When ScZr5Sn2 (I4/mmm) is calculated with r2SCAN meta-GGA, the volumetric mass density is 6.89 g/cm³, the energy relative to the most stable decomposition products is 45 meV atom⁻¹, the energy of cohesion is 5.28 eV per atom and the DOS at the Fermi level is 0.83 per eV per atom.
When rhombohedral CsBiF₆ (caesium hexafluorobismuthate) (#148) is calculated with r2SCAN meta-GGA, the volumetric mass density is 5.03 g/cm³.
When Mo6SiP8 (P31m) is calculated with r2SCAN meta-GGA, the volumetric mass density is 6.05 g/cm³, the energy of cohesion is 4.94 eV per atom and the DOS at the Fermi level is 0.126 per eV per atom.
We ran r²SCAN+rVV10 on GaCsS₂-mC16 and found that its volumetric mass density is 3.67 g/cm³, its energy relative to the most stable decomposition products is 26 meV atom⁻¹ and its energy of cohesion is 3.75 eV per atom.